Q: What does DFT-PBEsol give for P on the Ge site (PGe) (next to 2 Ge and 2 Sn) in ordered Sn0.5Ge0.5 in P-4m2 (substituted fraction x = 1/16) (remark: doubtful)?
A: The ΔE_sub is 0.2 eV.

Q: What does hybrid DFT (HSE06) give for the (100) surface of LiSrBi in Pnma (16.2 Å film) (remark: doubtful: the cells may differ in a second way, such as a distortion that only some of them made, so their differences needn't come from the stated change)?
A: The calculated band gap is 0.9 eV.